Computed values

formula  method  r(Zr–N) for the bond formed in the first product [angstrom]  BO_Mayer(Zr–N) of the new bond in product 1  Hirshfeld stockholder charge on the first product's zirconium atom [e]  newly formed Al–Cl bond distance in product 2 [angstrom]  Mayer bond order (MBO) of the newly formed Al–Cl bond in the second product  Hirshfeld partial charge q(Al) in the second product [e]
the gas-phase ligand exchange ZrCl4 + Al(N(CH3)2)3 → Zr(N(CH3)2)Cl3 + Al(N(CH3)2)2Cl  ωB97X-D3(BJ)  1.97  1.11  0.63  2.10  1.13  0.57